Q: What does r2SCAN give for O vacancy near the amorphous HfO2/amorphous InGa3Zn2O8 interface (2.0 Å into the amorphous HfO2 from interface 2, at a site bonded to 3 Hf) (remark: one site in one model; shallow levels aren't counted; a lower structure may be missing)?
A: The stable charge across the gap of amorphous InGa3Zn2O8 is 2 e.

Q: What does HISS give for extra H atom at an interstitial site near the amorphous Al2O3/amorphous InGa3Zn2O8 interface (0.6 Å into the amorphous InGa3Zn2O8 from interface 1, bonded to 1 O at charge +1, bonded to 1 Ga + 1 Zn at charge -1) (remark: one site in one model; shallow levels aren't counted)?
A: The stable charge across the gap of amorphous InGa3Zn2O8 is 1 e.